## hydroxylated monoclinic ZrO2(-111), with 4.5 bridging OH per nm², HfCl4 adsorbed on a full inhibitor layer of ethanol (bound by EtOH + OH* → C2H5O* + H2O; 4.5 per nm²), 1.33 nm² cell, gas at 10 Pa
transition-state theory on optB88-vdW//r²SCAN+rVV10 results
remark: not checked against measurements; with estimated vibrations
log10 of the equilibrium fractional coverage of the molecular (non-dissociated) precursor state at 250 °C, ignoring its reactions: -8.2

## clean Ru(0001), band of the symmetric C-H stretch of CH3 bonded to C (one mode per cell) at the reacting site before the step Et* + H* → C2H6 (earlier: C2H6 dissociates at a bond to H), simulation cell of 1.0 nm²
rev-vdW-DF2 results
remark: not checked against measurements
surface-normal component of the infrared intensity per cell: 14 km/mol

## the reaction Al(CH3CH(CH2)CH3)(dmap)* → Al(dmap)* + CH3CH(CH2)CH3* on Al-terminated θ-CuAl2(001), dmap: 1-dimethylamino-2-propoxide
rev-vdW-DF2 results
aluminum-carbon distance in the activated complex (bond being broken): 2.38 Å
ν‡ (magnitude of the imaginary frequency, fixed slab): 19 cm^-1
net Bader charge of the adsorbate at the transition state: -0.57 e
E<sub>ZPE</sub>(TS) − E<sub>ZPE</sub>(IS): -0.03 eV

## an isolated pair of neutral Fe and La atoms, lowest electronic state found, relative to the separate atoms
scalar-relativistic MP2 results
remark: not checked against measurements
interaction energy at a separation of 0.45 Å: 2978.8 eV
interaction energy at a separation of 0.5 Å: 2119.4 eV
interaction energy at a separation of 0.6 Å: 1145.3 eV
interaction energy at a separation of 0.7 Å: 665.6 eV
interaction energy at a separation of 0.8 Å: 392.5 eV
interaction energy at a separation of 0.9 Å: 228.7 eV

## 4H-carborundum (#186), C-site In (In<sub>C</sub>), hexagonal C position in the 4H lattice, charge q = +1, 2 unpaired e⁻, free-carrier scattering omitted, defects at 1E20/cm3, directional avg.
PBEsol (partly with r²SCAN force constants) + T-matrix and Boltzmann transport results
remark: the same calculation in r2SCAN missed its lab check on dopants that give free carriers; the defect's scattering is probably a little low; leaves out scattering by the defect's spin or reorientation; from a small supercell, whose images affect the defect strongly; sensitive to a small gap between the defect's levels
κ<sub>lat</sub> at 300 K with the defect modeled as a pure force-constant perturbation: 167 W/(m K)

## N-doped amorphous In-Ga-O (one N_O, In:Ga = 1:1), O site, pre-defect bonds to In of 2.05/2.06/2.09 Å, E<sub>F</sub> = E<sub>C</sub>, vs. ½N<sub>2</sub> and ½O<sub>2</sub>
r2SCAN meta-GGA results
remark: a learned potential made the glass; not checked against measurements, and a related check on crystals missed; one site in one model
charged-state formation energy (q = +1): 4.76 eV
charged-state formation energy (q = -1): 4.44 eV

## lone Cd atom on a substrate-free pristine 1H-WSe<sub>2</sub> single layer
RPBE on r²SCAN+rVV10 geometries results
remark: the same calculation in r2SCAN+rVV10 missed its lab check
binding energy at the most stable site, relative to the free atom (positive = bound): -0.15 eV
energy at the penetration transition state, referenced to the free atom: 7.12 eV

## bare a-InGaZnO<sub>4</sub> surface, Mg atom (in C5H5Mg; bonded to 3 C, and to 3 O of the surface) of reacted MgCp2 (split into C5H5Mg (on O and Zn) and C5H5 (on In)), adsorbed at an areal density of 0.86/nm²
HSE06 ΔSCF on r²SCAN+rVV10 geometries results
remark: not checked against measurements; one small patch, and a learned potential made the glass; other products may be lower
core-level Mg 2p3/2 binding-energy shift (relative to Mg bonded to 10 C in gaseous MgCp2): -0.50 eV

## pristine RuAl (110) facet, surface Ru atom (bonded to H, 6 Al and 4 Ru, and to C of the adsorbate; level with the adsorbate-free surface's top heavy atom) beside reacted HfCp(NMe2)3 (split into C11H22HfN3 (on Al and Ru) and H (on Ru)), adsorbed at an areal density of 1.00/nm²
r²SCAN on r²SCAN+rVV10 geometries results
remark: other products may be lower
Bader atomic charge q(Ru) in the electronic ground state: -1.57 e
Ru Bader charge (core-hole state, incl. hole charge): -1.44 e

## gas-phase dissociative ionization e⁻ + RuCpCl(CO) → RuCpCl + CO⁺ + 2 e⁻
B2GP-PLYP-D3(BJ)//ωB97X-D3(BJ) results
remark: not checked against measurements
thermodynamic energy threshold E<sub>thr</sub> at 0 K: 15.66 eV

## w-GaN:(Zn,O) with Zn substituting 2.08% of cations and O substituting 2.08% of anions, cell relaxed to zero stress, single Ga<sub>47</sub>ZnN<sub>47</sub>O SQS, all units switched together via the layered hexagonal phase
DFT (PBEsol) results
remark: the same calculation in r2SCAN+rVV10 missed its lab check; real films switch at far lower fields
forward-switching intrinsic E<sub>c</sub>, from the steepest gradient of the energy–polarization path: 38.6 MV/cm
ideal coercive field from the steepest point of the switching energy profile, backward: 38.5 MV/cm

## protonolysis channel of the gas-phase MoCl4 + (CH3)2NNH2 reaction leading to Mo(CH3N(CH3)NH)Cl3 + HCl
ωB97X-D3(BJ) results
r(Mo–N) for the bond formed in the first product: 1.91 Å
Mayer bond order of the new Mo-N bond in the first product: 1.40
Hirshfeld charge of Mo in the first product: 0.59 e
distance between the newly bonded H and Cl atoms in the second product: 1.28 Å
Mayer bond order of the new H-Cl bond in the second product: 0.99